Crystal, Space group, Case, expt., Functional, Remark, Result
Sb3Te2Se2, C2/m, (20-1) surface, -, r2SCAN+rVV10, -, specific surface energy 0.22 J/m^2
GaAg2Ca, Pnma, -, -, r2SCAN meta-GGA, -, elastic shear modulus 23 GPa; elastic modulus 61 GPa
Cd2SiTe4(101), I-42m, -, -, r2SCAN meta-GGA, -, ionization energy 5.51 eV
strontium pyrotantalate, Cmcm, -, -, an optimally tuned hybrid (PBE-based), -, tuned short-range exact-exchange admixture 26.0 %; second central moment of the Wannier function used in the tuning procedure 1.08 Å²
ZnPrRbSe3, Cmcm, -, -, r2SCAN meta-GGA, -, formation energy from the elements -1.61 eV per atom
Al3Ca3N5, P-1, -, -, HSE06 hybrid DFT, -, theoretical minimum direct energy gap 3.96 eV
SnZr2Y, Cmcm, -, -, DFT (PBEsol), -, magnetic moment per atom 0.00 μB/atom
Al2CaAs2O7(11-26), R-3c, -, -, r2SCAN meta-GGA, -, specific surface energy 0.73 J/m^2
ordered Mg0.8Cd0.2Te, P3m1, v_Te⁰ center, -, r2SCAN+rVV10, -, total magnetic moment difference (cell with one vacancy minus perfect cell) 0.00 μ_B
PbMgCa, Pnma, -, -, r2SCAN meta-GGA, -, D_calc 5.44 g/cc; energy relative to competing phases -88 meV per atom; atomisation energy per atom 2.78 eV per atom; DOS(E_F) 0.04 per eV per atom
GaGeSb, P-3m1, -, -, r2SCAN+rVV10, -, magnetic moment per atom 0.00 μB/atom
Ag6SiO8S, I41/amd, H_i center, -, a hydrogen-like model (on r2SCAN's band mass), a hydrogen-like estimate, depth of the donor charge transition level from the CBM 0.12 eV; depth ΔE of the deepest defect level from the closer of E_c and E_v 0.12 eV
BiSbTe, Pnma, -, -, r2SCAN+rVV10, -, formation energy from the elements -0.09 eV per atom
tetragonal cadmium phosphide, -, -, "formation enthalpy -27.4 kcal/mol, or -0.238 eV/atom (298 K)", r2SCAN+rVV10, -, formation energy from the elements -0.12 eV per atom
barium gallate, P21/c, -, -, r2SCAN meta-GGA, -, bulk modulus K 81 GPa
La4ScN4, I4/m, -, -, r2SCAN meta-GGA, -, elongation of the Wulff shape 1; flatness of the minimum-surface-energy crystal shape 1.47; proportion of the equilibrium particle surface occupied by the dominant facet type 51 %; Wulff-shape surface energy Σγ_hkl A_hkl/ΣA_hkl 0.63 J/m^2; formation energy at a particle size of 5 nm -1.281 eV per atom; sphericity (Wulff construction) 0.90
C4N4Te, P212121, -, -, r2SCAN+rVV10, -, crystal lattice energy 143.9 kJ/mol
SrCa3Ti4O12, Pm, -, -, r2SCAN meta-GGA, -, energy of the self-trapped hole level above the valence band maximum 1.41 eV; E_ST(h⁺) 0.484 eV
spinel CdFe2O4, Fd-3m, -, -, r2SCAN+U+rVV10, -, magnetic moment per atom 0.00 μB/atom
YIrSi3, I4mm, -, -, r2SCAN meta-GGA, -, bulk modulus K 139 GPa
In2RhLi(210), Fm-3m, -, -, r2SCAN meta-GGA, -, vacuum work function 3.81 eV
Eu3InO, Pm-3m, -, -, r2SCAN+rVV10, -, bulk modulus K 53 GPa
ordered Ta0.5Nb0.5W, Immm, -, -, RPBE, +1.27 eV on another face, RPBE adsorption energy difference E_ads(H) − E_ads(N) 1.05 eV
Ce4SrNa4Rb7F24, Cmm2, -, -, r2SCAN+U, -, D_calc 4.08 g/cc; energy relative to competing phases 71 meV per atom
CdSbP, C2, (001) surface, -, r2SCAN+rVV10, -, specific surface energy 0.64 J/m^2
AlMg14Sb(0001), P-6m2, -, -, r2SCAN meta-GGA, -, specific surface energy 0.50 J/m^2
Co3FeNb2, P63/mmc, -, -, r2SCAN meta-GGA, -, formation energy from the elements -0.07 eV per atom
Ir13Mn4Nd2, R3m, -, -, r2SCAN meta-GGA, 4f moments left out, maximum on-site magnetic moment 3.94 μ_B; magnetization 0.12 T; Fermi-level spin polarization magnitude 9 %; energy of the lowest non-ferromagnetic order relative to the ferromagnetic state -35 meV per magnetic atom
calcium orthovanadate, C2/c, -, "Ca3V2O8 (R3c): optical gap 3.5 eV (fundamental absorption boundary, optical absorption)", HSE06 hybrid DFT, -, theoretical band gap 5.06 eV
V20RuSi4C7, Cm, no spin, -, r2SCAN meta-GGA, -, V/N 11.1 A^3/atom
strontium lutetium oxide, Pnma, -, -, r2SCAN meta-GGA, -, V/N 14.0 A^3/atom
potassium plumbate(11-20), P63/mcm, -, -, r2SCAN meta-GGA, with the NH3 split, ΔE_ads(NH3) at a metal/metalloid cation site -1.13 eV